Formula & Symmetry & System & Theory & out-of-plane strain normal to (0001) [%] \\
\hline
Zn2ScAl3O8 & R-3m & +0.8% biaxial strain in the (0001) plane & DFT (PBEsol) & -0.469 \\
ScInO₃ & R3c & -4.5% biaxial strain in the (0001) plane & DFT (PBE) & 4.581 \\
alpha-lithium aluminium oxide & - & +1% biaxial strain in the (0001) plane & DFT (PBE) & -0.219 \\
V₂WMoTe₈ & P3m1 & -1% biaxial strain in the (0001) plane & rev-vdW-DF2 & 0.737 \\
Ta2W2MoN5 & P3m1 & +0.8% biaxial strain in the (0001) plane & DFT (PBEsol) & -0.468 \\
Ge₂BiSbTe₅ & R3m & -1.6% biaxial strain in the (0001) plane & rev-vdW-DF2 & 1.346 \\
Sc₂GaAlO₆ & P6̄m2 & -2% biaxial strain in the (0001) plane & DFT-LDA & 1.940 \\
Co₃Ni₄Cu₃ & P3m1 & +1% biaxial strain in the (0001) plane & r2SCAN meta-GGA & -0.583 \\
TlGaSSe & P3m1 & +1.5% biaxial strain in the (0001) plane & PBE+D3(BJ) & -1.063 \\
Cd₅S₂SeTe₂ & R3m & +1% biaxial strain in the (0001) plane & DFT (PBEsol) & -0.838 \\
CaPdF₆ & R3̄ & -2% biaxial strain in the (0001) plane & DFT (PBEsol) & 1.513 \\
ordered Ge₀.₂Si₀.₈ & R3m & -0.75% biaxial strain in the (0001) plane & DFT (PBEsol) & 0.338 \\